DFT results

r2SCAN+U gives Sr2NiIrO6 in #31 a theoretical band gap of 0.7 eV. HSE06, as a correction to r2SCAN+rVV10 gives the (100) CsPrBr4 surface in #125 (against: GaAs) (remark: about 1.3 eV less on a face of like energy; 4f levels left out) an ionization energy (HSE06) of 7.93 eV and an EA (HSE06) of 4.18 eV. DFT-r2SCAN predicts that Sc3PbB5 in #166 has a cell volume per atom of 13 Å³ per atom. DFT-r2SCAN predicts that the (10-11) Mn3CoAs4 surface in #164 has a work function Φ of 4.8 eV.